Simulation summary

r²SCAN gives W (Im-3m) (in hydrostatic tension) a W–W distance for the most elongated neighbor pair under 10% average linear strain of 3.017 Å.